DFT results

[DFT (r2SCAN)] tetragonal MnCoRh2 (P4/mmm): Mn 3d electron count per atom (filled states) = 5.5, band center ε_3d − E_F of occupied Mn states = -2.66 eV, Co 3d electron count per atom (filled states) = 7.5, band center ε_3d − E_F of occupied Co states = -3.36 eV, Rh 4d electron count per atom (filled states) = 8.4, band center ε_4d − E_F of occupied Rh states = -2.77 eV
[DFT (r2SCAN)] La2Ni4InP3 (P-4m2): La 5d electron count per atom (filled states) = 2.3, band center ε_5d − E_F of occupied La states = -3.03 eV, La 4f electron count per atom (filled states) = 0.2, band center ε_4f − E_F of occupied La states = -1.99 eV, Ni 3d electron count per atom (filled states) = 8.9, band center ε_3d − E_F of occupied Ni states = -1.96 eV
[DFT (r2SCAN)] Hf6As2S (C2/m): S 3p electron count per atom (filled states) = 4.4, band center ε_3p − E_F of occupied S states = -6.49 eV
[DFT (r2SCAN)] tetragonal Ba2Au4Ga3Ge (P-4m2): Ga 4p electron count per atom (filled states) = 2.4, band center ε_4p − E_F of occupied Ga states = -2.95 eV, Ge 4s electron count per atom (filled states) = 1.7, band center ε_4s − E_F of occupied Ge states = -8.24 eV, Ge 4p electron count per atom (filled states) = 3.1, band center ε_4p − E_F of occupied Ge states = -2.86 eV
[DFT (r2SCAN)] tetragonal HfZr2Sn2 (P4/mbm): Hf 5d electron count per atom (filled states) = 3.0, band center ε_5d − E_F of occupied Hf states = -1.38 eV, Zr 4d electron count per atom (filled states) = 3.2, band center ε_4d − E_F of occupied Zr states = -1.70 eV, Sn 5s electron count per atom (filled states) = 1.3, band center ε_5s − E_F of occupied Sn states = -8.09 eV
[DFT (r2SCAN)] orthorhombic Y2Rh3Ga9 (Cmcm): Y 4d electron count per atom (filled states) = 2.3, band center ε_4d − E_F of occupied Y states = -2.62 eV, Rh 4d electron count per atom (filled states) = 8.4, band center ε_4d − E_F of occupied Rh states = -2.80 eV, Ga 4s electron count per atom (filled states) = 1.0, band center ε_4s − E_F of occupied Ga states = -6.73 eV
[DFT (r2SCAN)] monoclinic VWMo (C2/m): V 3d electron count per atom (filled states) = 3.9, band center ε_3d − E_F of occupied V states = -1.72 eV, W 5d electron count per atom (filled states) = 5.0, band center ε_5d − E_F of occupied W states = -2.57 eV, Mo 4d electron count per atom (filled states) = 5.3, band center ε_4d − E_F of occupied Mo states = -2.50 eV
[r2SCAN+rVV10] triclinic C11H14N4 (P-1): C 2p electron count per atom (filled states) = 2.8, normalized first moment of the occupied C 2p projected density of states about the VBM = -5.23 eV, H 1s electron count per atom (filled states) = 0.6, normalized first moment of the occupied H 1s projected density of states about the VBM = -5.77 eV, N 2p electron count per atom (filled states) = 3.4, normalized first moment of the occupied N 2p projected density of states about the VBM = -4.51 eV